- Cd4Se3Te (Cm): r2SCAN mean atomic volume 30.4 A^3/atom
- HIK2S (P21/m): r2SCAN mean atomic volume 31.6 A^3/atom
- GeSe4Sn (C2/m): optB88-vdW mean atomic volume 25.7 A^3/atom
- GeSi2 (I-4m2), -1.2% uniaxial strain along [001]: Tersoff (force field) mean atomic volume 20.8 A^3/atom
- Hf2Se4IBr3 (P1): MACE-MPA-0+D3(BJ) (machine-learned potential) mean atomic volume 27.9 A^3/atom
- Hg3S2Se (R3m): LDA mean atomic volume 25.9 A^3/atom
- CdMgZn2 (I-4m2): PBEsol mean atomic volume 17.4 A^3/atom
- Cd2MgTe4Zn (I-4): MS-B86bl mean atomic volume 33.6 A^3/atom